Computed values

* FeAl2Ge (space group Cmc21): r²SCAN volume 14.3 Å³/atom
* MgNi2Pd9Te2 (space group P4/mmm): PBEsol density 10.05 g/cm³, energy above competing phases 72 meV/atom, states at Fermi level 1.04 per eV per atom
* NaAlTe2 (space group I222): r²SCAN volume 38.6 Å³/atom
* TiGeNbTe₄ (space group Cm, #8): r2SCAN+rVV10 largest atomic moment 0.97 μB, magnetisation 0.07 T, size of the spin polarisation at Fermi level 30 %, lead of parallel spins over the best other order 388 meV per magnetic atom